[DD-r²SCAN] diamond cubic Si (space group Fd-3m), Sc on Si's site, in its lowest form at each charge: relaxation volume in charge state 0 = 12.9 Å³, biaxial strain coefficient of the formation energy, (001) plane, tensile strain positive, charge state q = 0 = -101 meV/%, strain sensitivity of the defect formation energy under [110] uniaxial tensile stress, signed minimum over orientations (q = 0) = -52 meV/%, strain sensitivity of the defect formation energy under [110] uniaxial tensile stress, signed maximum over orientations (q = 0) = -43 meV/%
[HSE06 on r²SCAN+rVV10 geometries] dysprosium-doped GaN, rocksalt phase, doping level 33.3% of cation sites, stress-free, Ga32Dy16N48 SQS supercell, one configuration (remark: not checked against measurements; 4f levels left out): valence band offset relative to the wurtzite phase (anion-aligned) = 0.58 eV, LUMO level relative to the wurtzite phase's LUMO, aligned at the anions = -0.13 eV
[harmonic transition-state theory on optB88-vdW//rev-vdW-DF2] the reaction SiH4* + Cl* → SiH3* + HCl* on Co/Si-terminated CoSi(100) precovered with 8.5 Cl per nm², 1.17 nm² cell (remark: the same calculation in rev-vdW-DF2 missed its lab check on clean surfaces' barriers; the surface itself rearranges; the layer rearranges into a higher form than its reference, and a lower one may exist; the barrier may be too high, as the path starts above the reactants' lowest state): lg(kf/s⁻¹) at 200 °C, site-normalised, unit coverages = -13.7, lg(kf/s⁻¹) at 300 °C, site-normalised, unit coverages = -9.5, lg(kf/s⁻¹) at 400 °C, site-normalised, unit coverages = -6.6
[vdW-DF2] tBuCOOH adsorbed on bare Ru(0001), coverage 0.99 per nm², intact: d_min(O_ads-Ru_surf) = 2.24 angstrom
[transition-state theory on RPBE//r²SCAN+rVV10] β-Si3N4(0001) with a mixed termination of 6.0 NH2 nm⁻² and 6.0 NH nm⁻², etch step (*N)2(*NH)SiF + NH3(g) → (*N)2SiF(NH2)···*NH2 (NH3 adding across the Si-N back bond (to *NH)), periodic slab with a lateral area of 1.50 nm² (remark: r2SCAN+rVV10 missed its lab check on barriers; a higher saddle may lie on the way): log10 of the reaction rate per free site in s⁻¹ from the gas phase at 1 Torr and 25 °C = -41.9, log10 of the reaction rate per free site in s⁻¹ from the gas phase at 1 Torr and 250 °C = -23.0, log10 of the reaction rate per free site in s⁻¹ from the gas phase at 1 Torr and 600 °C = -12.9
[transition-state theory on r²SCAN+rVV10] clean Mo(110) surface, pyridine adsorbed, lateral cell area: 1.12 nm²: Arrhenius activation energy of molecular desorption at 250 °C = 3.19 eV, log10(A_des / s⁻¹) for molecular desorption at 250 °C = 18.3, base-10 logarithm of the rate constant for desorption of the intact molecule in s⁻¹ at 150 °C = -19.7, base-10 logarithm of the rate constant for desorption of the intact molecule in s⁻¹ at 250 °C = -12.4, base-10 logarithm of the rate constant for desorption of the intact molecule in s⁻¹ at 350 °C = -7.5, base-10 logarithm of the rate constant for desorption of the intact molecule in s⁻¹ at 450 °C = -4.0
[RPBE] isolated Ru adatom on Cu(100) under 1.5% biaxial tensile strain (remark: not checked against measurements): surface migration energy by the hopping mechanism, easiest direction = 0.802 eV, exchange diffusion barrier with a surface atom = 0.476 eV
[transition-state theory with Eckart tunneling on PW6B95-D3(BJ)//ωB97X-D3(BJ)] the gas-phase silylation NbF5 + Si2H6 → Nb(SiH3)F4 + SiH3F (remark: not checked against measurements; part of the path wasn't followed, so the barrier may be higher): log₁₀ of the rate coefficient in cm³ molecule⁻¹ s⁻¹ at 100 °C in the high-pressure limit = -26.4, log₁₀ of the rate coefficient in cm³ molecule⁻¹ s⁻¹ at 200 °C in the high-pressure limit = -23.9, log₁₀ of the rate coefficient in cm³ molecule⁻¹ s⁻¹ at 300 °C in the high-pressure limit = -22.3, log₁₀ of the rate coefficient in cm³ molecule⁻¹ s⁻¹ at 400 °C in the high-pressure limit = -21.1
[DFT (r2SCAN)] amorphous InGaZnO4 generated with a cooling rate of 3 K/ps, O atom (bonded to 1 In, 1 Ga and 1 Zn at 1.83 to 2.10 Å), melt-quench model no. 7, without defects (remark: such values missed their lab check; a learned potential made the glass): ¹⁷O NMR quadrupolar coupling parameter C_Q = 4.83 MHz, electric field gradient asymmetry parameter = 0.27
[detailed balance with unit sticking on r²SCAN+rVV10//rev-vdW-DF2] Al(CH3CH(CH2)CH3)I2 adsorbed on Al-terminated θ-CuAl2(001) (remark: the same calculation in rev-vdW-DF2 missed its lab check on binding energies): log10 of the desorption rate constant in s⁻¹ at 200 °C = -3.2, log10 of the desorption rate constant in s⁻¹ at 300 °C = 0.5, log10 of the desorption rate constant in s⁻¹ at 400 °C = 3.1
[LAK on r²SCAN geometries] amorphous InGaZnO_x (In/Ga/Zn molar ratio 2/2/1), O atom (bonded to 2 Ga; to 2 Ga and 1 Zn without the defect; 1.34 Å from the defect) at interstitial H (charge -1; as a hydroxyl; nearest metals Zn at 2.3 Å, Ga at 2.4 Å, Ga at 2.4 Å, In at 2.8 Å and In at 2.9 Å) (remark: such values missed their lab check; a learned potential made the glass; it may ionize in a larger cell; metals trap two of the electrons, and in HSE06 such forms are almost never as stable as charge +1): ¹⁷O NMR quadrupolar coupling parameter C_Q = -5.71 MHz
[ωB97M-V//ωB97X-D3(BJ)] dissociation of gaseous CH2OH into CH2 and OH, parent molecule: hydroxymethyl radical (remark: not checked against measurements): bond dissociation energy (BDE) at 0 K = 4.56 eV
[HSE06 at r²SCAN's lattice] alpha-Al2O3, C atom occupying an O lattice site, charge +3, C1 symmetry, local vibrational mode: the 2nd highest of 2, an asymmetric O-C-O stretch (remark: its lab check passed, but had no case like this; may lie within the host's longitudinal optical band): harmonic vibrational frequency = 987 cm-1
[r²SCAN+rVV10] NH3-adsorbed hydroxylated m-HfO2 (-111) surface, 2.3 bridging and 2.3 terminal OH groups/nm², adsorbed without dissociation, 0.76/nm² (remark: not checked against measurements): ΔE_ads (negative means binding) = -1.47 eV
[DD-RSH-CAM] tetragonal PbTiO3 (space group P4mm), P on Ti's site: r_min(P–O), charge state q = +1 = 1.52 angstrom, P displacement from the ideal lattice site, charge state +1 = 0.51 angstrom, r_min(P–O), charge state q = 0 = 1.51 angstrom, P displacement from the ideal lattice site, charge state 0 = 0.52 angstrom, r_min(P–O), charge state q = -1 = 1.56 angstrom, P displacement from the ideal lattice site, charge state -1 = 0.48 angstrom
[r²SCAN + a Boltzmann size-effect model] AlB2-type B2Sc (space group #191), (11-20)-oriented single crystal, current direction [0001], completely diffuse boundary scattering at the surfaces (remark: not checked against measurements; its bulk resistivity comes from a calculation that missed its lab check): electrical resistivity at T = 295 K for a square cross-section interconnect line with 5 nm width = 29.1 micro-ohm cm, electrical resistivity at T = 295 K for a square cross-section interconnect line with 10 nm width = 19.2 micro-ohm cm, electrical resistivity at T = 295 K for a square cross-section interconnect line with 20 nm width = 14.0 micro-ohm cm
[DFT-PBEsol] wurtzite AlN with Sr on 8.33% of the cation sites and Ge on 8.33% of the cation sites, stress-free, one quasi-random Al40Sr4Ge4N48 cell (remark: not checked against measurements): a-axis lattice constant = 3.179 angstrom, unit-cell parameter c = 5.106 angstrom
[transition-state theory on ωB97M(2)//PBE0-D3(BJ)] gas-phase reaction MnCp2 + NH3 → MnCp(NH2) + CpH (remark: not checked against measurements; the saddle lies below the separated products; a ground state's spin is unsure; the barrier from the reactants' complex may be much higher): log10 of the pseudo-first-order rate constant in s⁻¹ at 100 Pa of co-reactant and 200 °C = -6.9, log10 of the pseudo-first-order rate constant in s⁻¹ at 100 Pa of co-reactant and 300 °C = -5.3, log10 of the pseudo-first-order rate constant in s⁻¹ at 100 Pa of co-reactant and 400 °C = -4.2
[LAK on r²SCAN geometries] amorphous InZnO_x (In/Zn = 1/1), In atom (bonded to 6 O; 3.93 Å from the defect) at interstitial H (charge -1; as a hydroxyl; nearest metals Zn at 2.4 Å, Zn at 2.6 Å, Zn at 2.7 Å, Zn at 2.7 Å and Zn at 2.9 Å) (remark: such values missed their lab check, which had only other elements; a learned potential made the glass; it may ionize in a larger cell; metals trap two of the electrons, and in HSE06 such forms are almost never as stable as charge +1; includes a lasting rearrangement of the glass): ¹¹⁵In nuclear quadrupole coupling constant (C_Q) = 216 MHz
[DD-PBE0 on r²SCAN geometries] an extra Mo atom in amorphous La2O3, charge +3, Fermi level at mid-gap, mean over cells' lowest sites (remark: not checked against measurements; a learned potential made the glass; the glass settled further in some cells; this method may prefer other sites): E_sol vs. isolated Mo atom = -5.54 eV
[PBE0-D3(BJ)/SMD//B3LYP-D4] neutral Si–O bond hydrolysis in Si(OSiH3)2F–OSiH3 (SiO2 cluster model) in water, 3 additional explicit water molecules, pure water, associative mechanism (remark: this method missed its lab check; the change with temperature is unreliable): log10 of the pseudo-first-order Eyring rate constant per bond in s⁻¹ at 80 °C in pure water = 2.0, log10 of the pseudo-first-order Eyring rate constant per bond in s⁻¹ at 160 °C in pure water = 2.2
[DFT (r2SCAN)] HfO2 (polar orthorhombic Pca2₁) doped with Sr on 3.12% of the cation sublattice and charge-balanced by vacancies on 1.56% of O sites, epitaxially strained to the (001) plane of the polar phase at -3% biaxial strain, in its own lowest-energy orientation, single Hf31SrO63 SQS (remark: not checked against measurements): calculated VBM–CBM gap (counting any defect levels) = 4.30 eV
[r²SCAN-D4/SMD//B3LYP-D4 with no outer waters and a literature proton hydration energy] formation of the [NbO(C2O4)(OH)2(H2O)]⁻ anion by H⁺ release from aqueous [NbO(C2O4)(OH)(H2O)2], ligand, in any protonation state: oxalate (remark: the same calculation in ωB97M-V/SMD missed its lab check; the method's mean absolute error on like measurements is 4.0 log units): pKa (25 °C) = -3.0
[r²SCAN+rVV10] InCl3 adsorbate on the clean (111) surface of iridium, adsorbed without dissociation, 0.98/nm² (remark: at best metastable, as a reacted form is lower in r2SCAN+rVV10): deformation energy of the surface = 0.15 eV, deformation energy of the adsorbate = 2.12 eV, interaction energy of the deformed adsorbate and surface = -5.13 eV, non-local dispersion part of the adsorption energy = -0.63 eV, change in zero-point energy upon adsorption = 0.02 eV, highest harmonic wavenumber of the adsorbate = 375 cm-1
[hybrid DFT (HSE06)] vacant N site near the interface of Si3N4 on both polar faces of Al0.25Ga0.75N, 5.3 Å inside the a-Si3N4 layer, measured from interface 2 with the N-face (000-1) of Al0.25Ga0.75N, site bonded to 3 Si atoms (remark: one site in one model; includes a wider rearrangement of the stack; not converged with the cell's size; this method missed its lab check): defect transition level (+3/+1) above EV of Al0.25Ga0.75N = 2.01 eV, thermodynamic transition level (+3/+1), energy below the conduction band edge of Al0.25Ga0.75N = 1.71 eV, thermodynamic charge-state transition energy (+3/+1) measured from the valence band top of amorphous Si3N4 = 1.31 eV, depth of the (+3/+1) defect level below the conduction band edge of amorphous Si3N4 = 3.13 eV
[hybrid DFT (HSE06)] InPPd5 (space group #123), after r2SCAN structural relaxation: ρ₀λ product along a (constant mean free path approximation) = 37.6 ×10⁻¹⁶ Ω m², (ρ₀λ)_c, constant mean free path = 23.6 ×10⁻¹⁶ Ω m², ρλ product (constant mean free path, from the direction-averaged conductivity) = 31.4 ×10⁻¹⁶ Ω m²
[DFT (r2SCAN)] Al in place of W at the WSi2(110) (tetragonal) / TiN(111) (Ti-terminated) coincidence interface, 1 solute per 0.71 nm², 4:9 surface unit cell match, twist angle 0.2°, TiN strain 1.2% and 0.4% (remark: not checked against measurements; an idealized interface, with no sites tried inside the TiN; the conductor would break within itself first): surface segregation energy from a substitutional site in bulk WSi2 to the TiN fracture surface (negative if favorable) = -2.52 eV
[one-shot HSE06 on r²SCAN+rVV10 orbitals and geometries] free-standing SnO2 in the rutile structure (P42/mnm, (100) slab, thickness = 6 cation layers), under +2% biaxial strain, clean surfaces (remark: not checked against measurements; the k-mesh can miss a band edge): mean IE of the two faces = 9.08 eV
[r²SCAN+rVV10//rev-vdW-DF2] the reaction SiHCl* → SiH* + Cl* on Ni(111) (remark: the same calculation in rev-vdW-DF2 missed its lab check): forward activation barrier from the adsorbed reactant = 0.08 eV
[PBEsol ΔSCF on r²SCAN+rVV10 geometries] bare, unpassivated (110) RuAl, N atom (bonded to 2 H and C, and to Ru of the surface) of intact adsorbed aniline, θ = 1.00 nm⁻² (remark: its lab check passed, but had no case like this): N 1s binding energy (referenced to the Fermi level, calibrated to one measured line) = 400.45 eV
[HISS + transition-state theory with a kT/h prefactor] V_O near the a-HfO2/a-InGa3Zn2O8 interface, 2.6 Å into the amorphous InGa3Zn2O8 from interface 2, total charge +2, reaction: H in the O vacancy + H on a nearby anion → the vacancy + H2 (remark: one path at one site in one model; the reactants have a lower arrangement; not checked against measurements): lg(kf/s⁻¹), ZPE-corrected, at 125 °C = 6.8, lg(kf/s⁻¹), ZPE-corrected, at 400 °C = 9.6
[ωB97M-V/C-PCM//B3LYP-D4] splitting of Si(OH)3-OH at its Si-O bond by HF with water as the solvent, 3 extra explicit H2O, [etchant] = 1 M, associative pathway (remark: this method missed its lab check): largest free energy barrier at 25 °C measured from the reactants or any preceding minimum = 70.6 kJ/mol, log10 of the reaction rate per bond in 1/s from the Eyring equation at 25 °C with 1 M etchant = 0.4